crystal; symmetry; method; calculated E_g (direct) [eV]
CsInS2; C2/c, monoclinic; r2SCAN+rVV10; 2.77
Sr2Pa2O7; P2_1, monoclinic; HSE; 4.38
tetragonal TlF; P4/nmm; HSE; 4.14
Cd3SnSF6; Pc, monoclinic; HSE; 2.55